Calculated properties

Task: estimate the r2SCAN+rVV10 result for Sc2PtSn (P2_1/m, #11).
Answer: E_form -1.1 eV atom⁻¹

Q: What does r²SCAN give for V5P2N (Pbam, #55)?
A: The E_form is -1.0 eV atom⁻¹.

Task: estimate the r²SCAN result for Mn2Co4GaGe (R-3m, #166).
Answer: E_form -0.3 eV atom⁻¹

Task: estimate the r²SCAN result for Ba2MnS3 (Pnma, #62).
Answer: E_form -2.0 eV atom⁻¹

Task: estimate the r2SCAN+rVV10 result for SeS7 (P-1, #2).
Answer: E_form 0.0 eV atom⁻¹

Task: estimate the r2SCAN+rVV10 result for BiInO4 (Cmmm, #65).
Answer: E_form -1.4 eV atom⁻¹

Task: estimate the r2SCAN+D4 result for C15H14ON2 (P-1, #2).
Answer: E_form -0.1 eV atom⁻¹

Q: What does r2SCAN+rVV10 give for GeSiTe3 (P-31m, #162)?
A: The E_form is -0.1 eV atom⁻¹.

Task: estimate the r²SCAN result for TaMo2O6 (P4_2/mnm, #136).
Answer: E_form -2.4 eV atom⁻¹

Task: estimate the r²SCAN result for ordered TiIn0.8Ga0.2 (P4/mmm, #123).
Answer: E_form -0.3 eV atom⁻¹

Q: What does r2SCAN+U give for NaMnCrF6 (P321)?
A: The E_form is -3.0 eV atom⁻¹.

Q: What does r²SCAN give for Mn2B3 (Cmcm, #63)?
A: The E_form is -0.4 eV atom⁻¹.

Q: What does r2SCAN+rVV10 give for Mg2Al2SiO5(OH)4 (P21)?
A: The E_form is -2.5 eV atom⁻¹.

Q: What does r2SCAN+rVV10 give for GeI3 (Pnma, #62)?
A: The E_form is -0.3 eV atom⁻¹.

Q: What does r2SCAN+U give for Li2CuW2O8 (P-1, #2)?
A: The E_form is -2.1 eV atom⁻¹.

Q: What does r²SCAN give for CsAsTeO6 (Imma, #74)?
A: The E_form is -1.4 eV atom⁻¹.